Computed values

r2SCAN gives Y6Ag6Al15Ge (space group P1) a DOS near EF (about ±0.4 eV) of 0.361 states/eV per atom.
LAK predicts that rhombohedral Nb3Ru4Ga (space group R-3m, no. 166) has a formation energy of -0.42 eV/atom.
PBEsol predicts that a (110)-oriented tetragonal Mg2AuSn surface (space group P4/mmm, no. 123) (t_film = 13.8 Å) has a work function φ of 3.95 eV.
HSEsol predicts that the (001) surface of CaIrIn4 (space group Pmma) (7.4 Å film) has a calculated E_gap of 0.00 eV.
HSE06+D3(BJ) gives a neutral hydrogen interstitial in monoclinic CoC4N2H8O4 (space group C2/m, no. 12) (38-atom host supercell, chemical potentials taken from the elemental phases) (remark: doubtful: it includes the strain energy of another functional's geometry) a defect formation energy of 1.48 eV.
r2SCAN predicts that triclinic In3Ga2AsSb4 (space group P1, no. 1) has a calculated energy of the lowest unoccupied state relative to the highest occupied state of 0.000 eV.
PBEsol predicts that tetragonal AuCu2Zn (space group I-4m2, no. 119) has a DOS near EF (about ±0.2 eV) of 0.294 states/eV per atom, a mean magnitude of the group velocity on the Fermi surface of 10.98 10⁵ m/s, a GH of 39.47 GPa, an aggregate Young's modulus Y (VRH) of 109.2 GPa, a single-crystal elastic constant C11 of 180.4 GPa and a single-crystal elastic constant C12 of 146.1 GPa.
HSE06 gives neutral arsenic on the tin site in tetragonal SnSi2As4 (space group P-42m, no. 111) (cell size N_atoms = 28) a calculated energy of the lowest unoccupied state relative to the highest occupied state of 0.000 eV.
PBEsol predicts that a neutral Y interstitial in YH2Cl (space group P6/mmm) (32-atom cell, from the pure elements) has a defect formation energy of 0.26 eV.
optB88-vdW predicts that a (101)-oriented tetragonal CaY5Ru4 surface (space group P4/mmm, no. 123) (t_film = 10.0 Å) has a calculated E_gap of 0.00 eV.
r²SCAN+D3(BJ)-ATM+SOC predicts that silver replacing gold in hexagonal Hf2AuN (space group P63/mmc, no. 194) (on 1 of 8 sublattice sites) (remark: doubtful: it includes the strain energy of another functional's geometry) has a substitution energy of 1.06 eV.
r2SCAN gives zirconium replacing vanadium (site 1 of 4) in monoclinic CaV4O10 (space group Pm, no. 6) (on 1 of 8 sublattice sites) a substitution energy of -1.90 eV.
r2SCAN predicts that a (100)-oriented orthorhombic Zr2IrPtSi2 surface (space group Pmn21, no. 31) (t_film = 3.9 Å) (remark: doubtful: the average over energy may be far from the value at the Fermi level itself, and can even change the other way) has a DOS near EF (about ±0.2 eV) of 0.784 states/eV per atom.
PET-OMAD-S+D3(BJ) (machine-learned potential) gives a neutral magnesium vacancy (next to 3 Se and 1 Te) in triclinic Mg2Hg4Se3Te3 (space group P1, no. 1) (36-atom host supercell, chemical potentials taken from the elemental phases) a defect formation energy of 3.21 eV.
GFN1-xTB (tight binding) gives hafnium replacing niobium in trigonal NbS (space group P-3m1, no. 164) (on 1 of 18 sublattice sites) a DOS near EF (about ±0.4 eV) of 1.628 states/eV per atom.
rMS-RPBEl predicts that a neutral Ir vacancy (site 1 of 2) in ZrTaIr6 (space group P4/mmm) (32-atom cell, from the pure elements) (remark: doubtful: it includes the strain energy of another functional's geometry) has a defect formation energy of 3.49 eV.
r²SCAN+SOC predicts that a (001)-oriented orthorhombic TiTaMo2 surface (space group Cmcm, no. 63) (t_film = 4.5 Å) has a DOS near EF (about ±0.2 eV) of 1.407 states/eV per atom.
rVV10 gives orthorhombic NaSnBr3 (space group Cmc21, no. 36) an atomic volume of 32.1 A^3/atom.
SCAN+rVV10 gives the (010) surface of CdHgZnSe3 (space group Cm) (10.5 Å film) (remark: doubtful: it includes the strain energy of another functional's geometry) a surface energy γ of 0.39 J m⁻².
r2SCAN predicts that Ca4FeO5 (space group I4/m) (remark: doubtful: the run may have ended in a false, metastable or unconverged electronic or spin state) has a formation energy of -2.76 eV/atom.
optB88-vdW gives antimony replacing molybdenum in monoclinic W3MoS3Se5 (space group Pm, no. 6) (on 1 of 4 sublattice sites) (remark: doubtful: it includes the strain energy of another functional's geometry) a substitution energy of 4.98 eV.
PBEsol predicts that a (001)-oriented orthorhombic PdAu2In6 surface (space group Immm, no. 71) (t_film = 6.9 Å) has a surface energy γ of 0.75 J m⁻².
TASK predicts that tetragonal Li3PO4 (space group I-42m, no. 121) has an effective mass of electrons of 0.69 m_0.
PBEsol predicts that lead replacing titanium in alpha2-Ti3Al (on 1 of 18 sublattice sites) has a substitution energy of 0.88 eV.